Simulation summary

Compound & Space group & System & Method & Remark & Result \\
\hline
Sn$_5$Ge$_3$Si$_4$ & No. 156 & O substituting for Ge (next to 3 Ge and 1 Sn), 1-in-9 replacement & HSE06 & - & theoretical occupied-unoccupied gap 0.000 eV \\
Ag$_2$CdSnSe$_4$ & No. 6 & Cl substituting for Se (site 1 of 4), x_Cl = 12.5% & HSE06 & - & theoretical occupied-unoccupied gap 0.000 eV \\
Ac$_2$MnNiO$_6$ & No. 12 & Pb substituting for Mn, 1-in-4 replacement & PBEsol & - & theoretical occupied-unoccupied gap 0.095 eV \\
In$_8$As$_5$Sb$_3$ & No. 6 & - & PBEsol & - & theoretical occupied-unoccupied gap 0.000 eV \\
Ga$_7$P$_3$As$_2$Sb$_2$ & No. 8 & - & HSE06 & - & theoretical occupied-unoccupied gap 0.177 eV \\
pilsenite (Bi4Te3) & R-3m & Ti substituting for Bi (3-fold site), 1 in 16 & r2SCAN & doubtful: the moment doesn't fit the electron count, so bands are partly filled on this k-mesh & theoretical occupied-unoccupied gap 0.000 eV \\
FeGa3 & P42/mnm & Se substituting for Ga (3-fold site), 1 in 24 & PBEsol & doubtful: the moment doesn't fit the electron count, so bands are partly filled on this k-mesh & theoretical occupied-unoccupied gap 0.000 eV \\
PdSi$_3$P$_2$ & No. 1 & In substituting for Si (site 6 of 6), 1-in-18 replacement & HSE06 & - & theoretical occupied-unoccupied gap 0.000 eV \\
HgTe & No. 216 & Ni substituting for Hg, 1-in-16 replacement & LDA & doubtful: the moment doesn't fit the electron count, so bands are partly filled on this k-mesh & theoretical occupied-unoccupied gap 0.000 eV \\
stannite Cu$_2$ZnGeSe$_4$ & - & Re substituting for Ge, 1-in-4 replacement & PBEsol & - & theoretical occupied-unoccupied gap 0.000 eV \\
Mn$_6$Al$_{17}$CdSi$_2$ & No. 8 & - & vdW-DF & - & theoretical occupied-unoccupied gap 0.000 eV \\
ScAsS$_3$ & No. 62 & Sn substituting for As, 1-in-8 replacement & HSE06+D3(BJ) & - & theoretical occupied-unoccupied gap 0.590 eV; total spin moment per cell 1 Bohr magnetons; highest spin moment of any atom 0.268 Bohr magnetons \\
3R beta-CuCNS & - & Ge substituting for Cu, 1-in-16 replacement & r²SCAN+D3(BJ)-ATM & - & theoretical occupied-unoccupied gap 0.000 eV \\
Fe1 Ru1 Te4 & P2/m, #10 & Bi_Te (3-fold site), substitution level 1/16 & WC & - & theoretical occupied-unoccupied gap 0.000 eV \\
hexagonal perovskite Ba$_5$Nb$_4$O$_{15}$ & - & Al substituting for Nb (3-fold site), 1-in-4 replacement & HSE06 & - & theoretical occupied-unoccupied gap 1.742 eV; total spin moment per cell 2 Bohr magnetons; highest spin moment of any atom 0.607 Bohr magnetons \\
W$_2$Mo$_2$S$_3$Te$_5$ & No. 156 & Sb substituting for S (site 3 of 3), 1-in-12 replacement & HSE06 & - & theoretical occupied-unoccupied gap 0.000 eV \\
B-V2O5 & C2/c & Cl substituting for O (site 1 of 3), 5% Cl & HSE06 & - & theoretical occupied-unoccupied gap 1.293 eV; total spin moment per cell 1 Bohr magnetons; highest spin moment of any atom 0.697 Bohr magnetons \\
In$_2$AlAsSb$_2$ & No. 6 & neutral vacant In site (site 2 of 4), 24-site supercell & PBEsol & - & theoretical occupied-unoccupied gap 0.000 eV \\
galena (PbS) & No. 225 & Re substituting for Pb, 1-in-16 replacement & HSE06 & - & theoretical occupied-unoccupied gap 0.000 eV; highest spin moment of any atom 2.681 Bohr magnetons \\
InGa$_2$P$_2$As & No. 156 & neutral vacant P site (site 1 of 4), 36-site supercell & PBEsol & - & theoretical occupied-unoccupied gap 0.000 eV \\
Cu2GaAlTe4 & I-4 & Sn substituting for Al, 1 in 4 & PBEsol & - & theoretical occupied-unoccupied gap 0.000 eV \\
Cd$_2$OSe & No. 122 & Cu substituting for Cd, 1-in-16 replacement & r2SCAN & - & theoretical occupied-unoccupied gap 0.067 eV \\
Ge$_5$Si$_{11}$ & No. 8 & neutral vacant Si site (site 7 of 11), 32-site supercell & GFN1-xTB (tight binding) & - & theoretical occupied-unoccupied gap 0.000 eV \\
Ra$_2$Sn & No. 225 & - & r2SCAN & - & theoretical occupied-unoccupied gap 0.189 eV \\
Hg & No. 194 & substitutional Cd (site 1 of 2), x_Cd = 2.78% & LDA & - & theoretical occupied-unoccupied gap 0.000 eV \\
Hf$_2$TiGeO$_8$ & No. 3 & neutral vacant Hf site (site 2 of 2), 36-site supercell & SCAN+rVV10 & - & theoretical occupied-unoccupied gap 1.074 eV \\
HfSn$_2$GeO$_8$ & No. 65 & neutral vacant Sn site, 24-site supercell & HISS & - & theoretical occupied-unoccupied gap 2.042 eV; total spin moment per cell 4 Bohr magnetons; highest spin moment of any atom 0.978 Bohr magnetons \\
SiGe & No. 146 & - & r2SCAN & - & theoretical occupied-unoccupied gap 0.000 eV \\
LaCu4In & F-43m & Y substituting for La, 25% Y & vdW-DF-cx & - & theoretical occupied-unoccupied gap 0.000 eV \\
Pb$_5$Sn$_3$S$_4$Se$_4$ & No. 25 & In substituting for Sn (site 3 of 3), 1-in-6 replacement & HSE06 & - & theoretical occupied-unoccupied gap 0.000 eV \\
zircon LuVO$_4$ & - & P substituting for O, 1-in-24 replacement & PBEsol & - & theoretical occupied-unoccupied gap 0.281 eV \\
MgHN & Ama2 & C substituting for N, 1 in 16 & DD-r²SCANH & - & theoretical occupied-unoccupied gap 3.376 eV; total spin moment per cell 1 Bohr magnetons; highest spin moment of any atom 0.180 Bohr magnetons \\